DFT results

Crystal; Space group; Case; Method; Remark; Result
orthorhombic YCu2 intermetallic; #74; (100) face, 8.5 Å thick layer; DFT (PBEsol); -; density of states within about 0.2 eV of the Fermi level 0.648 states/eV per atom
Ti2SiGe; C2/m; (010) surface, 5.5 Å film; DFT (r2SCAN); -; density of states within about 0.2 eV of the Fermi level 0.815 states/eV per atom
CsCl-type LaZn; -; -; DFT (PBE); -; "density of states within about 0.2 eV of the Fermi level 1.069 states/eV per atom; mean Fermi velocity 4.009 10⁵ m/s"
FeB-type hafnium monosilicide (100) surface; -; 6.8 Å thick layer; DFT-LDA; doubtful: the k-mesh, or the interpolation on it, may be too coarse; density of states within about 0.2 eV of the Fermi level 0.452 states/eV per atom
orthorhombic MgInAl2Si2 (magnesium indium aluminum silicide); #31; (100) face, 7.9 Å thick layer; PBE+D2; -; density of states within about 0.2 eV of the Fermi level 0.420 states/eV per atom
orthorhombic TiVSi4 (titanium vanadium silicide); #38; (010) face, 5.2 Å thick layer; AM05; -; density of states within about 0.2 eV of the Fermi level 0.729 states/eV per atom
hexagonal Nb3Te4 (niobium telluride); #176; (0001) face, 3.6 Å thick layer; DFT (PBE); -; density of states within about 0.2 eV of the Fermi level 0.762 states/eV per atom
rhombohedral Bi; R-3m; -; r2SCAN+D4; -; density of states within about 0.2 eV of the Fermi level 0.069 states/eV per atom
rhombohedral PdIr intermetallic; #166; (10-11) face, 4.7 Å thick layer; DFT (r2SCAN); -; density of states within about 0.2 eV of the Fermi level 1.290 states/eV per atom
orthorhombic Ta2WMo3 intermetallic; #38; (010) face, 9.2 Å thick layer; DFT (PBEsol); doubtful; density of states within about 0.2 eV of the Fermi level 0.735 states/eV per atom
HfTiSi2; Pmn21; (100) surface, 7.4 Å film; DFT (PBE); -; density of states within about 0.2 eV of the Fermi level 0.609 states/eV per atom
MoP2; Cmc21; (010) surface, 5.6 Å film; DFT (PBE); -; density of states within about 0.2 eV of the Fermi level 0.566 states/eV per atom
orthorhombic HfFeSi (hafnium iron silicide); #62; (010) face, 3.9 Å thick layer; DFT (PBE); doubtful; density of states within about 0.2 eV of the Fermi level 1.038 states/eV per atom
CrRu2Si; Fm-3m; (110) surface, 6.2 Å film; DFT (PBEsol); not the ground state; "density of states within about 0.2 eV of the Fermi level 1.138 states/eV per atom; spin polarisation near the Fermi level 44.56 %; largest spin moment on one atom 1.995 μB"
monoclinic Co2CuAl intermetallic; #15; (001) face, 4.1 Å thick layer; DFT (r2SCAN); -; "density of states within about 0.2 eV of the Fermi level 0.583 states/eV per atom; spin polarisation near the Fermi level -50.23 %; largest spin moment on one atom 1.882 μB"
PbSnSe2Te; R3m; sheet, 2 layers; DFT-LDA; -; density of states within about 0.2 eV of the Fermi level 0.437 states/eV per atom
monoclinic ZrTiSe4 (zirconium titanium selenide); #10; free-standing 2D crystal, 2 layers thick; DFT-LDA; doubtful; density of states within about 0.2 eV of the Fermi level 0.179 states/eV per atom
orthorhombic RuCo3Ni2 intermetallic; #47; (110) face, 4.1 Å thick layer; DFT (PBEsol); -; "density of states within about 0.2 eV of the Fermi level 1.526 states/eV per atom; spin polarisation near the Fermi level -25.62 %; largest spin moment on one atom 1.731 μB"
orthorhombic TiSi (titanium monosilicide); #65; -; r2SCAN+rVV10; -; "density of states within about 0.2 eV of the Fermi level 0.520 states/eV per atom; mean Fermi velocity 4.660 10⁵ m/s"
orthorhombic VWSi4 (vanadium tungsten silicide); #65; (010) face, 15.6 Å thick layer; LDA (VWN); -; density of states within about 0.2 eV of the Fermi level 0.540 states/eV per atom
trigonal VSeTe; #164; free-standing 2D crystal, 3 layers thick; PBE+D3(BJ); doubtful; "density of states within about 0.2 eV of the Fermi level 0.285 states/eV per atom; spin polarisation near the Fermi level -29.94 %"
hexagonal TaGe2 (tantalum digermanide); #180; (0001) face, 6.7 Å thick layer; DFT (PBE); -; density of states within about 0.2 eV of the Fermi level 0.946 states/eV per atom
orthorhombic PdNiGe2 (palladium nickel germanide); #31; (100) face, 7.0 Å thick layer; DFT (PBE); -; density of states within about 0.2 eV of the Fermi level 0.423 states/eV per atom
tetragonal tungsten disilicide (001) surface; -; 15.6 Å thick layer; DFT (PBE); -; density of states within about 0.2 eV of the Fermi level 0.362 states/eV per atom